Calculated properties

[finite-field PBEsol] β-Si3N4(0001) covered with NH2 (6.0 nm⁻²) and NH (6.0 nm⁻²), those unreacted N-H bonds that were held in place (11 per cell) around the step N-H* + MoCl5 → N-MoCl4* + HCl, 1.5 nm² surface cell (remark: not checked against measurements; other bonds also changed, which the equation doesn't show; each bond is taken as a local mode): combined infrared band strength of their stretches prior to the step, for polarisation normal to the surface = 151 km/mol
[finite-field PBEsol] (101) surface of α-cristobalite SiO2 with 4.9 Q³ silanols/nm², those unreacted O-H bonds that were held in place (5 per cell) around the step O-H* + SiH3(NiPr2) → O-SiH3* + HNiPr2, 1.6 nm² surface cell (remark: not checked against measurements; another conformer than in r2SCAN+rVV10; each bond is taken as a local mode): combined infrared band strength of their stretches prior to the step, for polarisation normal to the surface = 35 km/mol
[finite-field PBEsol] Si0.5Ge0.5(100), with OH on each dimer's Si and H on its Ge, on alternate sides of the row, those unreacted O-H bonds that were held in place (2 per cell) around the step O-H* + Hf(NMe2)4 → O-Hf(NMe2)3* + HNMe2, 1.2 nm² cell (remark: not checked against measurements; one random arrangement of the alloy; each bond is taken as a local mode): combined infrared band strength of their stretches prior to the step, for polarisation normal to the surface = 27 km/mol
[finite-field PBEsol] TiN(111) surface with a complete O layer in place of the next N layer and H on a third of the O atoms, those unreacted O-H bonds that were held in place (3 per cell) around the step O-H* + SiMe3(NMe2) → O-SiMe3* + HNMe2, 0.9 nm² surface cell (remark: not checked against measurements; an idealized termination; each bond is taken as a local mode): combined infrared band strength of their stretches prior to the step, for polarisation normal to the surface = 126 km/mol
[finite-field PBEsol] H/Si(100)-(2×1) at 1 ML coverage (one H on each dimerized Si), those unreacted Si-H bonds that were held in place (7 per cell) around the step Si-H* + HfCl4 → Si-HfCl3* + HCl, 1.2 nm² surface cell (remark: not checked against measurements; the product may have lower forms; each bond is taken as a local mode): post-reaction IR intensity summed over their stretching modes, with the field perpendicular to the surface = 50 km/mol
[finite-field PBEsol] hydroxylated m-HfO2(-111) (2.3 terminal OH and 2.3 μ-OH per nm²), those unreacted O-H bonds that were held in place (4 per cell) around the step OH* + MeSO3H → O3SMe* + H2O, 1.3 nm² surface cell (remark: not checked against measurements; the product may have lower forms; each bond is taken as a local mode): post-reaction IR intensity summed over their stretching modes, with the field perpendicular to the surface = 79 km/mol
[finite-field PBEsol] H/4H-SiC(0001) (1 ML, Si on-top sites), those unreacted Si-H bonds that were held in place (8 per cell) around the step Si-H* + SiMe3(NMe2) → Si-SiMe3* + HNMe2, 1.0 nm² surface cell (remark: not checked against measurements; the product may have lower forms; each bond is taken as a local mode): post-reaction IR intensity summed over their stretching modes, with the field perpendicular to the surface = 88 km/mol
[finite-field PBEsol] AlN(10-10), with one OH on each top Al and one H on each top N, those unreacted O-H bonds that were held in place (2 per cell) around the step O-H* + MoO2Cl2 → O-MoO2Cl* + HCl, 0.9 nm² cell (remark: not checked against measurements; the product may have lower forms; each bond is taken as a local mode): post-reaction IR intensity summed over their stretching modes, with the field perpendicular to the surface = 17 km/mol